| Compound | Method | Remark | Hopping diffusion barrier in the easiest direction [eV] |
|---|---|---|---|
| single H adatom on a MoSe<sub>2</sub> monolayer | PBEsol | the same calculation in r2SCAN+rVV10 missed its lab check on barriers | 1.030 |